DFT results

Within r²SCAN, a nearest-neighbor As_{Si}–Cᵢ pair in 4H-silicon carbide in P6₃mc (4H polytype, charge 0, Cs symmetry, atom: the defect's C, with 1 C, 1 As and 3 Si as neighbours) is found to have an on-site force constant (stiffest axis, with all other atoms held) of 60.2 eV/Å², an on-site force constant (middle axis, with all other atoms held) of 27.7 eV/Å² and an on-site force constant (softest axis, with all other atoms held) of 5.38 eV/Å².